DFT results

Calculations on the reaction SiHCl3* → SiCl3* + H* on Si-terminated TaSi2(10-12) precovered with 7.9 CH3 per nm² (1.53 nm² cell) with harmonic transition-state theory on optB88-vdW//rev-vdW-DF2 (remark: the same calculation in rev-vdW-DF2 missed its lab check on clean surfaces' barriers; the surface itself rearranges; the layer has a lower arrangement that the search missed; the barrier may be too low, as DFT didn't follow the whole path; may be too fast, as any rise to the separated fragments isn't counted) yield a log10(k_1/s⁻¹), forward step, T = 200 °C of 2.4, a log10(k_1/s⁻¹), forward step, T = 300 °C of 4.3 and a log10(k_1/s⁻¹), forward step, T = 400 °C of 5.6.
With harmonic transition-state theory on r²SCAN+rVV10//rev-vdW-DF2, we obtain for the reaction Ru(cyclo[C(CHCH3)CHCHCHCH])(EtCp)* → Ru(EtCp)* + cyclo[C(CHCH3)CHCHCHCH]* on Ru(10-11) (remark: the same calculation in rev-vdW-DF2 missed its lab check on barriers; an adsorbate's ring lies on the surface, and has nearly left its metal; close to its periodic image, so may depend on the cell's size; no saddle, and the path may rise further) a log10(k_1/s⁻¹), forward step, T = 200 °C of -0.6, a log10(k_1/s⁻¹), forward step, T = 300 °C of 1.9 and a log10(k_1/s⁻¹), forward step, T = 400 °C of 3.7.
Calculations on the reaction MoO2Br2* → MoO2Br* + Br* on Si-terminated tetragonal MoSi2(112) precovered with 4.0 N(CH3)2 per nm² (1.24 nm² cell) with harmonic transition-state theory on optB88-vdW//rev-vdW-DF2 (remark: the same calculation in rev-vdW-DF2 missed its lab check on clean surfaces' barriers; the surface itself rearranges; the saddle has no imaginary mode on a rigid slab; may be too fast, as any rise to the separated fragments isn't counted) yield a log10(k_1/s⁻¹), forward step, T = 200 °C of 10.0, a log10(k_1/s⁻¹), forward step, T = 300 °C of 10.4 and a log10(k_1/s⁻¹), forward step, T = 400 °C of 10.7.
Calculations on the elementary step SiH3CH3* → CH3* + SiH3* over the Si termination of NbSi2(10-12) in the presence of preadsorbed fluorine (16.3 atoms/nm²) (supercell area of 1.53 nm²) with harmonic transition-state theory on RPBE//rev-vdW-DF2 (remark: the surface itself rearranges; it may split as it lands; the layer has a lower arrangement that the search missed; the layer rearranges into a higher form than its reference, and a lower one may exist; may include a further rebuilding of the surface; a lower path, on which other bonds change too, may exist; the reactant is unbound in this method, so this means little) yield a log10(k_1/s⁻¹), forward step, T = 200 °C of -42.3, a log10(k_1/s⁻¹), forward step, T = 300 °C of -33.0 and a log10(k_1/s⁻¹), forward step, T = 400 °C of -26.4.
With harmonic transition-state theory on r²SCAN+rVV10//rev-vdW-DF2, we obtain for TaCl5* dissociation to TaCl4* + Cl* over Al-precovered, Al-terminated Al3Ta(110) (17.2 adatoms/nm²) (supercell area of 1.4 nm²) (remark: the same calculation in rev-vdW-DF2 missed its lab check on clean surfaces' barriers; an adsorbed state may be short-lived; no saddle was found on the path; may be too fast, as any rise to the separated fragments isn't counted) a log10(k_1/s⁻¹), forward step, T = 200 °C of 11.3, a log10(k_1/s⁻¹), forward step, T = 300 °C of 11.7 and a log10(k_1/s⁻¹), forward step, T = 400 °C of 12.0.
Calculations on Mo((CH3)3CN)2(N(CH3)2)2* dissociating to Mo((CH3)3CN)(N(CH3)2)2* + (CH3)3CN* on Mo(110) with θ(B) = 24.0 nm⁻² (supercell area of 1.75 nm²) with harmonic transition-state theory on rev-vdW-DF2 (remark: this method missed its lab check on clean surfaces' barriers; the saddle has no imaginary mode on a rigid slab; the surface itself rearranges; the search may have missed a lower arrangement of the layer; DFT didn't follow the whole path; may be too fast, as any rise to the separated fragments isn't counted) yield a log10(k_1/s⁻¹), forward step, T = 200 °C of 0.7, a log10(k_1/s⁻¹), forward step, T = 300 °C of 3.0, a log10(k_1/s⁻¹), forward step, T = 400 °C of 4.6 and a log10 of the reactive uptake coefficient per gas-surface collision at T = 300 °C of 0.0.
Calculations on the reaction Rh(acac)(cod)* + O* → Rh(cyclo[CCH2CH2CHCHCH2CH2CH])(acac)* + OH* on Rh(211) (acac: acetylacetonate, cod: 1,5-cyclooctadiene) with harmonic transition-state theory on RPBE//rev-vdW-DF2 yield a log10 of the forward reaction rate per site in s⁻¹ at unit coverages and 200 °C of 0.9.
With harmonic transition-state theory on r²SCAN+rVV10//rev-vdW-DF2, we obtain for the reaction Al(CH3CH(CH2)CH3)3I* → Al(CH3CH(CH2)CH3)2I* + CH3CH(CH2)CH3* on Al/Cu-terminated θ-CuAl2(101) (remark: the same calculation in rev-vdW-DF2 missed its lab check on barriers; an earlier saddle may be higher; only an estimate, as no saddle converged) a log10(k_1/s⁻¹), forward step, T = 200 °C of 9.5, a log10(k_1/s⁻¹), forward step, T = 300 °C of 10.0, a log10(k_1/s⁻¹), forward step, T = 400 °C of 10.4 and a log10 of the reverse rate constant in s⁻¹ at 300 °C, per site at unit coverages of 2.7.
With harmonic transition-state theory on optB88-vdW//rev-vdW-DF2, we obtain for CHCHCHC* → CCHCHC* + H* on Ir(100) (remark: the same calculation in rev-vdW-DF2 missed its lab check on barriers) a log10(k_1/s⁻¹), forward step, T = 200 °C of 8.0, a log10(k_1/s⁻¹), forward step, T = 300 °C of 8.9, a log10(k_1/s⁻¹), forward step, T = 400 °C of 9.6 and a log10 of the reverse rate constant in s⁻¹ at 300 °C, per site at unit coverages of 6.3.
With harmonic transition-state theory on r²SCAN+rVV10//rev-vdW-DF2, we obtain for the reaction HN(CH3)2* → N(CH3)2* + H* on Al-terminated γ-TiAl(110) precovered with 17.5 Al per nm² (supercell area of 1.37 nm²) (remark: the same calculation in rev-vdW-DF2 missed its lab check on clean surfaces' barriers; the slab's lower magnetic state isn't used) a log10(k_1/s⁻¹), forward step, T = 200 °C of 5.5, a log10(k_1/s⁻¹), forward step, T = 300 °C of 6.9, a log10(k_1/s⁻¹), forward step, T = 400 °C of 7.9, a log10 of the reverse rate constant in s⁻¹ at 300 °C, per site at unit coverages of 2.4 and a log10 of the reactive uptake coefficient per gas-surface collision at T = 300 °C of -0.2.
Calculations on the reaction Al(C2H5)F* → AlF* + C2H5* on Al-terminated NiAl(100) with harmonic transition-state theory on optB88-vdW//rev-vdW-DF2 (remark: the same calculation in rev-vdW-DF2 missed its lab check on barriers) yield a log10(k_1/s⁻¹), forward step, T = 200 °C of 7.7, a log10(k_1/s⁻¹), forward step, T = 300 °C of 8.5, a log10(k_1/s⁻¹), forward step, T = 400 °C of 9.1 and a log10 of the reverse rate constant in s⁻¹ at 300 °C, per site at unit coverages of 5.0.
Calculations on the elementary step SiH3CH3* → CH3* + SiH3* over the Si termination of CoSi2(111) in the presence of preadsorbed cobalt (5.4 atoms/nm²) (supercell area of 1.12 nm²) with harmonic transition-state theory on optB88-vdW//rev-vdW-DF2 (remark: the same calculation in rev-vdW-DF2 missed its lab check on clean surfaces' barriers; an adsorbed state may be short-lived; it may split as it lands; only an estimate, as no saddle converged) yield a log10(k_1/s⁻¹), forward step, T = 200 °C of 2.8, a log10(k_1/s⁻¹), forward step, T = 300 °C of 4.3 and a log10(k_1/s⁻¹), forward step, T = 400 °C of 5.4.